Computed values

r2SCAN + one-dimensional multiphonon theory with HSE06 coupling gives S at the N position (S_N) in β-trisilicon tetranitride (N site type: 3 × Si at mean 1.74 Å, spin polarization 1 μB at q = -2 and 0 μB at q = -3, metastable minimum used for q = -3) (remark: it has rearranged away from the named sites; one charge is never the lowest (negative U); other routes probably dominate; the repulsion is overstated; such values missed their lab check badly, and real capture can be far faster) a direct MPE electron capture cross section at room temperature (initial charge -2) of 1e-24 cm². r2SCAN gives Cl substituting for Ti at the metastable form of the coincidence interface of C54 TiSi2(001) with N-terminated TiN(111) (substituting for Ti 1.4 Å from the interface plane, one solute atom per 1.38 nm², matched at 7:19 surface cells, rotated by 4.2°, TiN strained by -3.1% and -3.6%, with a the shortest axis and c the longest) (remark: not checked against measurements; an idealized interface, with no sites tried inside the TiN; the clean interface may be only metastable) an E_seg relative to a substitutional site in bulk TiSi₂ (negative if bound) of -2.44 eV. r2SCAN ΔSCF on HSE06 geometries predicts that an O atom (bonded to 2 Al at 1.85 to 1.91 Å and 2 Hf at 2.16 to 2.24 Å; 0.2 Å into the amorphous HfO2 from the interface) in a stack of amorphous HfO₂/amorphous Al₂O₃ heterostructure (remark: atoms' shifts narrowly missed their lab check; one small model of the interface) has an O 1s core-electron binding energy shift (ΔCEBE), with the a-HfO₂ interior average set to zero of 1.33 eV. optB88-vdW//rev-vdW-DF2 gives CH₂CNH surface species on a NiSi₂(111) slab with silicon termination (remark: the same calculation in rev-vdW-DF2 missed its lab check) an adsorption energy E_ads (negative = bound) of -1.98 eV and a formation energy referenced to gas-phase CH₄, NH₃ and H₂ of 2.25 eV. transition-state theory on PBE0-D3(BJ) predicts that the gas-phase reaction Zr(NHEt)(NMe2)3 → Zr(NH2)(NMe2)3 + C2H4 (remark: not checked against measurements) has a log10 k_uni (s⁻¹) in the high-pressure limit at 200 °C of -16.1, a log10 k_uni (s⁻¹) in the high-pressure limit at 300 °C of -11.0 and a log10 k_uni (s⁻¹) in the high-pressure limit at 400 °C of -7.3. LAK on r2SCAN geometries predicts that an H atom (neighbours In at 1.83 Å (which has 4 O), In at 2.12 Å (5 O); nearest O at 2.71 and 2.72 Å) at an O vacancy holding two H (charge +1; as two H on metals; the missing O was bonded to 2 In and 1 Zn; nearest metals Zn at 1.8 Å, In at 2.1 Å, In at 2.2 Å, In at 3.2 Å and In at 3.4 Å) in amorphous In-Zn oxide (In:Zn = 1:1) (remark: a learned potential made the glass; the structure isn't a minimum in HSE06; this form is never the stable one in HSE06) has a one-third of the trace of the ¹H hyperfine tensor of 91 MHz, an A_min(¹H) (hyperfine principal value of smallest magnitude) of 89.0 MHz, an A_mid(¹H) (hyperfine principal value of intermediate magnitude) of 90.0 MHz and a largest-magnitude principal value of the ¹H hyperfine tensor of 93.0 MHz. rev-vdW-DF2 gives the reaction W((CH3)3CN)2* → W(CH3C(CH2)(CH3)N)((CH3)3CN)* + H* on W(110) (remark: this method puts whole depositions too far uphill; a ligand is bound by another atom than usual) a reaction energy E_rxn, non-interacting separate adsorbates of -0.76 eV. r2SCAN predicts that an O atom (bonded to 2 In and 1 Ga; 3.92 Å from the defect) at an O vacancy holding two H (charge +2; as one H on metal and a hydroxyl; the missing O was bonded to 2 In, 1 Ga and 1 Zn; nearest metals Ga at 2.0 Å, In at 2.2 Å, Zn at 2.5 Å, In at 2.5 Å and Zn at 3.2 Å) in a-InGaZnO₄ (remark: not checked against measurements; a learned potential made the glass; without the cell's charged background, about 0.2 eV higher per unit of positive charge; with the core hole its sign may differ) has an O 1s XPS binding energy shift (initial-state approximation) referenced to the mean of all O sites in the defect-free film of -0.26 eV and an initial-state oxygen 1s core-electron binding energy minus that of the same atom without the defect of 0.13 eV.